Simulation summary

crystal & space group & method & elastic Debye temperature [K] \\
\hline
MgGeP2O8 & C2/m & PBEsol & 652.4 \\